TaRu<sub>8</sub> in I4/mmm
functional: mBEEF
density of states within about 0.2 eV of the Fermi level: 1.077 states/eV per atom

C<sub>10</sub>H<sub>24</sub>Cu<sub>2</sub>N<sub>4</sub>O<sub>8</sub> in P-1
functional: CHGNet 0.3.0+D3(BJ) (machine-learned potential)
remark: not the ground state
lowest optical phonon at the zone centre (negative if imaginary): 44.31 cm⁻¹